First-principles data

1. ScHf in Pmmn: DFT-r2SCAN ΔEf 0.02 eV atom⁻¹
2. C22H24S2 in P-1: r2SCAN+rVV10 ΔEf -0.07 eV atom⁻¹
3. LaRhF6 in R-3: DFT-r2SCAN ΔEf -3.07 eV atom⁻¹
4. Tl2U2ZrSe6 in C2/m: r2SCAN+rVV10 ΔEf -1.28 eV atom⁻¹